Formula; Symmetry; System; Functional; Remark; Result
Sb2Se2Te; -; neutral Sb vacancy in a sheet, 35-atom cell; MS2; doubtful; E_vac − E_F 5.57 eV
trigonal Nb2WCN2; P3m1; -; GGA-PBE; -; "cell length a 2.948 Å; unit cell dimension c 8.640 Å; mass density 10.46 g/cc; mean nearest-neighbour distance 2.205 Å; shortest nearest-neighbor distance 2.171 Å"
Al2PAs; P-4m2; neutral As-on-Al antisite, 32-atom cell, from the pure elements; PW91; doubtful: it includes the strain energy of another functional's geometry; ΔE_f 2.48 eV
monoclinic GeSiO4 (100); C2/m; t_film = 13.1 Å; r²SCAN; -; theoretical smallest valence-to-conduction band gap at the same k-point 1.360 eV
cubic Li4NaAg3S4; P-43m; -; SevenNet-0 (machine-learned potential); -; cell volume per atom 18.8 Å3/atom
rhombohedral GaAlNAs (11-20); R3m; t_film = 3.5 Å; PET-OMat-S (machine-learned potential); -; surface energy γ 0.13 J/m²
cubic hafnium metal; Fm-3m; -; rSCAN; -; "D(E) averaged from about 0.2 eV below to about 0.2 eV above E_F 1.321 states/eV per atom; mean Fermi speed 4.822 10⁵ m/s"
L12 Fe3Ni (111); Pm-3m; t_film = 4.1 Å; GGA-PBEsol; -; "mean nearest-neighbour distance 2.457 Å; z_max − z_min of the slab's atomic positions 2.119 Å; shortest nearest-neighbor distance 2.455 Å"
trigonal GeSi3 (11-20); P3m1; 3.9 Å thick hydrogen-passivated film; GGA-PBE; -; EA 2.69 eV
cubic CoNi3Al4; Im-3m; Sn substitutional on Al, substitution level 1/16; GGA-PBEsol; doubtful; net μ_spin per cell 2.132 Bohr magnetons
monoclinic Sn4SSe7; Pm; neutral S-on-Se antisite defect (site 2 of 7), 24-atom supercell, referenced to the pure elements; PET-OMat-S+D3(BJ) (machine-learned potential); -; ΔE_f -0.21 eV
rhombohedral manganous sulfide; R-3m; N substitutional on S, substitution level 1/14; GGA-PBEsol; -; "cell length a 3.514 Å; unit cell dimension c 8.499 Å; mean dopant-site bond length (CN = 6) 2.031 Å; atomic volume change ΔΩ/Ω_0 -5.256 %"